Simulation summary

Q: What does TPSS give for BaTa2S6 (P-31m)?
A: The formation energy per atom is -1.20 eV per atom.

Task: estimate the LDA result for Ba2ScNaO4 (P4/mmm) (remark: doubtful).
Answer: average ε∞ 4.809 and zero-frequency electronic refractive index (directional average) 2.193

Task: estimate the r2SCAN+SOC result for Ni3Au3Ag2 (Fmm2) (remark: doubtful).
Answer: net spin moment 0.19 Bohr magnetons per atom

Task: estimate the LDA result for Heusler MnNi2Al (remark: without LO-TO splitting).
Answer: maximum zone-center phonon frequency (no LO-TO splitting) 334 1/cm

Q: What does r2SCAN give for SrZrPd2 (P4/mmm) (-1.5% (001) biaxial strain) (remark: doubtful: the k-mesh, or the interpolation on it, may be too coarse)?
A: The length of lattice vector c is 7.518 Å, the density ρ is 7.486 g/cm³ and the ε⊥ (normal to the (001) plane) is 1.317 %.

Q: What does PBEsol give for ordered Cs0.5K0.5InO (Cm)?
A: The bulk modulus B0 is 23 GPa.

Q: What does PET-OMat-S+D3(BJ) (machine-learned potential) give for Zn3Cd2In2S8 (F222) (-2.4% biaxial strain in the (001) plane) (remark: without LO-TO splitting)?
A: The maximum zone-center phonon frequency (no LO-TO splitting) is 337 1/cm.

Q: What does HSE06+D3(BJ) give for TiTe3 (P21/m)?
A: The formation energy per atom is -0.61 eV per atom.

Q: What does HSE12s give for ZrPtNiZn (Imm2)?
A: The density of electronic states g(E) within roughly 0.4 eV on either side of the Fermi level is 0.515 states/eV per atom.

Q: What does r2SCAN give for Ba2InAuAs2 (P-6m2)?
A: The formation energy per atom is -0.89 eV per atom.

Q: What does PBEsol give for VSbO5 (C2/c)?
A: The average volume per atom is 14.6 A^3/atom.

Task: estimate the PBEsol result for Ca6ZrSe8 (Fm-3m) (+1.2% (111) biaxial strain).
Answer: strain energy per atom 1.946 meV/atom and mean biaxial stress (tension positive) 0.973 GPa

Q: What does BEEF-vdW give for Ta4Nb7Mo (I4/mmm)?
A: The average volume per atom is 18.0 A^3/atom.

Q: What does HSE06 give for Cu3Sc (I4/mmm)?
A: The computed energy band gap is 0.00 eV.

Q: What does LDA give for BeCd2Se3 (P3m1)?
A: The average volume per atom is 23.3 A^3/atom.

Q: What does PET-OMAD-S (machine-learned potential) give for HfMoTiN3 (P-3m1)?
A: The formation energy per atom is -1.38 eV per atom.

Task: estimate the r2SCAN result for ordered InAs0.8Sb0.2 (R3m) (-0.75% uniaxial strain parallel to [11-20]) (remark: without LO-TO splitting).
Answer: maximum zone-center phonon frequency (no LO-TO splitting) 224 1/cm

Q: What does PBEsol give for Co2NiGe3 (C2/m)?
A: The lowest zone-center optical phonon frequency (negative if imaginary) is 106.7 1/cm.

Task: estimate the PBEsol result for BaMgGeSe4 (P4/nbm).
Answer: lowest zone-center optical phonon frequency (negative if imaginary) 28.78 1/cm, average ε∞ 5.353, zero-frequency electronic refractive index (directional average) 2.314 and birefringence n∥ − n⊥ relative to the optic axis 0.000

Q: What does LDA give for LiS8 (P-1)?
A: The density of electronic states g(E) within roughly 0.2 eV on either side of the Fermi level is 0.200 states/eV per atom.

Task: estimate the HSE06 result for ordered Zr0.5Ti0.5Zn2 (Pmmm).
Answer: density of electronic states g(E) within roughly 0.2 eV on either side of the Fermi level 0.535 states/eV per atom

Q: What does HSE06 give for In3SbSe2 (Immm) (under an applied pressure of 0.5 GPa)?
A: The average volume per atom is 25.9 A^3/atom.

Task: estimate the HSE06 result for Hf2TiTe6 (C2/m).
Answer: computed energy band gap 0.00 eV

Task: estimate the HSE06+D3 result for HBr phase III (under an applied pressure of 1 GPa).
Answer: computed minimum vertical band gap 5.993 eV